Calculations on Ta₅Ag₃ [C2/m, No. 12] (under biaxial strain of +1.6% in the (010) plane) with r²SCAN yield a distance from Ta to its farthest first-shell neighbor of 3.451 Å and an εzz (z normal to the (010) plane) of -1.469 %.
Calculations on TaNbO4 [Pmn21] (at 20 GPa) with r²SCAN yield a distance from Ta to its farthest first-shell neighbor of 2.031 Å and a ΔV/V of -8.850 %.
With r²SCAN, we obtain for TaCu6Al5 [Cmmm] (+2.4% biaxial strain in the (001) plane) a distance from Ta to its farthest first-shell neighbor of 3.020 Å and an εzz (z normal to the (001) plane) of -4.066 %.
With PBEsol, we obtain for TaRhCoPt [Pmmm, No. 47] (uniaxial strain ε = +0.5% along [001]) a distance from Ta to its farthest first-shell neighbor of 2.722 Å and a ⟨ε⊥⟩ of -0.162 %.
Calculations on TaNb₅Mo₆ [Immm, No. 71] (under biaxial strain of -3% in the (100) plane) with r²SCAN yield a distance from Ta to its farthest first-shell neighbor of 2.828 Å and an εzz (z normal to the (100) plane) of 3.469 %.
With r²SCAN, we obtain for AgTaO₃ [C2/m, No. 12] (under an applied pressure of 6 GPa) a distance from Ta to its farthest first-shell neighbor of 2.193 Å and a ΔV/V of -5.293 %.
With r²SCAN, we obtain for TaV₂Si₆ [C222, No. 21] a distance from Ta to its farthest first-shell neighbor of 2.705 Å.
With r²SCAN, we obtain for Ta₄VPd [Amm2, No. 38] (uniaxial strain ε = +2% along [100]) a distance from Ta to its farthest first-shell neighbor of 3.325 Å and a ⟨ε⊥⟩ of -0.749 %.
With r²SCAN, we obtain for TiTaRe₃ [Fmm2, No. 42] (under biaxial strain of -2.4% in the (001) plane) a distance from Ta to its farthest first-shell neighbor of 2.760 Å and an εzz (z normal to the (001) plane) of 2.178 %.
Calculations on TaMo₄Se₁₀ [P1, No. 1] (under an applied pressure of 1.5 GPa) with r²SCAN+D3(BJ) yield a distance from Ta to its farthest first-shell neighbor of 2.563 Å and a ΔV/V of -2.994 %.
With r²SCAN, we obtain for TaTiSi4 [P2/c] (+0.75% biaxial strain in the (100) plane) a distance from Ta to its farthest first-shell neighbor of 3.265 Å and an εzz (z normal to the (100) plane) of -0.334 %.
With r²SCAN, we obtain for TaNbRu₂Cu₄ [Pmm2, No. 25] (uniaxial strain ε = +1% along [001]) a distance from Ta to its farthest first-shell neighbor of 2.741 Å and a ⟨ε⊥⟩ of -0.369 %.
With r²SCAN, we obtain for Ta3Mo5 [Imm2] a distance from Ta to its farthest first-shell neighbor of 3.237 Å.
Calculations on ZrTaSn₂S₈ [P2/m, No. 10] (under biaxial strain of +1.2% in the (100) plane) with r²SCAN+D3(BJ) yield a distance from Ta to its farthest first-shell neighbor of 2.497 Å and an εzz (z normal to the (100) plane) of -1.105 %.